First-principles data

1. ZrTiSi (I4/mmm, #139): SCAN (remark: doubtful: it includes the strain energy of another functional's geometry) relative energy E_rel (reference: P6̄2m structure) 36.91 meV atom⁻¹
2. Ti2Ge (I4/mmm): hybrid DFT (HSE06) (remark: doubtful: it includes the strain energy of another functional's geometry) relative energy E_rel (reference: P6̄2m structure) 74.11 meV atom⁻¹
3. Ti₂Si (P6₃/mmc, #194): MS1 relative energy E_rel (reference: P6̄2m structure) 64.74 meV atom⁻¹
4. CaCuAl (P-6m2): hybrid DFT (HSE06) (remark: doubtful: it includes the strain energy of another functional's geometry) relative energy E_rel (reference: P6̄2m structure) 59.22 meV atom⁻¹